LaPd2Au3 (P6/mmm) | DFT (r2SCAN) | Au 5d electron count per atom (filled states): 9.7 | Au 5d-band center vs. E_F (occupied states): -4.84 eV